First-principles data

amorphous HfO2 with 6.7 OH groups/nm², C atom (bonded to 3 H and N; one of 8 alike) of intact adsorbed Zr(NMe2)4, coverage 0.84 × 10¹⁴ cm⁻² by PBEsol ΔSCF on r2SCAN+rVV10 geometries (remark: not checked against measurements; one small patch, and a learned potential made the glass; at best metastable, as a reacted form is lower; a bond of the surface opens) → ΔBE C 1s vs. isolated Zr(NMe2)4 molecule (C bonded to 3 H and N, 8-atom average) -0.57 eV
bare TiN(100), C atom (in C4H10N; bonded to 3 H and C; one of 2 alike) of the adsorbed product of the step SiH2(NEt2)2 → SiH2(NEt2)* + NEt2*, coverage 0.86 per nm² by PBEsol ΔSCF on r2SCAN+rVV10 geometries (remark: not checked against measurements; the program warned about the relaxation's electronic state; the product may have lower forms; the hole is probably overscreened in this small cell) → core-level C 1s binding-energy shift (relative to C bonded to 3 H and C in gaseous SiH2(NEt2)2, after adding the adsorbate-free surface's work function) -1.65 eV
uncovered (111) face of copper, C atom (in C3NiO3; bonded to O and Ni; one of 3 alike) of the adsorbed product of the step Ni(CO)4 → Ni(CO)3* + CO*, coverage 1.14 × 10¹⁴ cm⁻² by PBEsol ΔSCF on r2SCAN+rVV10 geometries (remark: not checked against measurements; the product may have lower forms) → C 1s BE shift (adsorbate-free surface WF added, ref. C bound to O and Ni in Ni(CO)4 gas) -2.94 eV
gaseous benzene (C6H6), C atom (bonded to H and 2 C; one of 6 alike), isolated, in vacuum by all-electron r2SCAN ΔSCF on r2SCAN+rVV10 geometries → EB(C 1s) − EB(C 1s of C bonded to 4 H in gas-phase CH4) -0.54 eV